Task: estimate the TPSS result for ordered HfTa0.25Nb0.75Re in P2/m, monoclinic (remark: doubtful: it includes the strain energy of another functional's geometry).
Answer: energy of formation -0.3 eV/atom

Q: What does PBEsol give for monoclinic LiBO2?
A: The energy of formation is -2.4 eV/atom.
In the lab, it shows a formation enthalpy of -246.7 kcal/mol, or -2.674 eV/atom (298 K).

Task: estimate the r²SCAN result for PbBi2Te4 in R3m, rhombohedral (remark: doubtful: it includes the strain energy of another functional's geometry).
Answer: energy of formation -0.3 eV/atom
Experimentally, PbBi2Te4 (R-3m) has a formation enthalpy of -168.5 kJ/mol (298 K).

Task: estimate the PBE result for ReSTe in F-43m, cubic (remark: doubtful: it includes the strain energy of another functional's geometry).
Answer: energy of formation -0.4 eV/atom

Q: What does PBEsol give for ordered In0.8Al0.2P0.4As0.6 in C2, monoclinic?
A: The energy of formation is -0.3 eV/atom.

Task: estimate the PBEsol result for PbSnSeTe in R3m, rhombohedral.
Answer: energy of formation -0.4 eV/atom

Task: estimate the PBEsol result for ThRhAl in P-62m, hexagonal.
Answer: energy of formation -0.9 eV/atom

Q: What does PBE give for ordered Na0.5Li0.5TaO3 in R3, rhombohedral?
A: The energy of formation is -2.7 eV/atom.

Task: estimate the PBE+D3(BJ) result for ordered InP0.4As0.4Sb0.2 in Imm2, orthorhombic.
Answer: energy of formation -0.1 eV/atom

Q: What does PBEsol give for Mg4GaBi in R-3m, rhombohedral?
A: The energy of formation is -0.2 eV/atom.

Q: What does LDA give for a two-dimensional (2D) nanosheet of skippenite (Bi2Se2Te) (1-layer slab)?
A: The energy of formation is -0.2 eV/atom.

Task: estimate the LDA result for Na6ZnSe3S in P63mc, hexagonal (remark: doubtful: it includes the strain energy of another functional's geometry).
Answer: energy of formation -1.0 eV/atom

Q: What does r²SCAN give for CsBiRe2O8 in P-3m1 (remark: doubtful)?
A: The energy of formation is -1.5 eV/atom.

Task: estimate the PBEsol result for Co9Ag2Cu in Pm.
Answer: energy of formation 0.2 eV/atom

Q: What does PBE give for marcasite FeTe2 in Pnnm, orthorhombic?
A: The energy of formation is -0.2 eV/atom.
When it is measured, the formation enthalpy is -17.2 kcal/mol, or -0.249 eV/atom (298 K).

Task: estimate the PBE result for ordered Hf0.25Zr0.5Ti0.25Si0.75Ge0.25 in Pm, monoclinic.
Answer: energy of formation -0.8 eV/atom

Q: What does rev-vdW-DF2 give for a two-dimensional (2D) nanosheet of PtSSe in P21/m, monoclinic (1-layer slab) (remark: doubtful: it includes the strain energy of another functional's geometry)?
A: The energy of formation is -0.3 eV/atom.

Task: estimate the PBE result for TaHfCo3Ga in P-6m2.
Answer: energy of formation -0.3 eV/atom

Task: estimate the vdW-DF-cx result for a two-dimensional (2D) nanosheet of ordered HfSe0.5S1.5 (remark: doubtful: it includes the strain energy of another functional's geometry).
Answer: energy of formation -1.6 eV/atom

Q: What does LDA give for rocksalt ScN in Fm-3m, cubic (remark: doubtful: it includes the strain energy of another functional's geometry)?
A: The energy of formation is -2.3 eV/atom.
When it is measured, the formation enthalpy is -75 kcal/mol (298 K).

Task: estimate the PET-OMat-S (machine-learned potential) result for Ge5Si7 in Cm, monoclinic.
Answer: energy of formation 0.0 eV/atom

Q: What does PET-OMat-S (machine-learned potential) give for Ge4SSeTe2 in Pm (remark: doubtful: it includes the strain energy of another functional's geometry)?
A: The energy of formation is -0.1 eV/atom.

Q: What does SCAN give for Ag3PS3 in R3c (remark: doubtful: it includes the strain energy of another functional's geometry)?
A: The energy of formation is -0.2 eV/atom.

Q: What does LDA give for ordered Ba0.5Ca0.5AlGa3 in C222, orthorhombic (remark: doubtful: it includes the strain energy of another functional's geometry)?
A: The energy of formation is -0.4 eV/atom.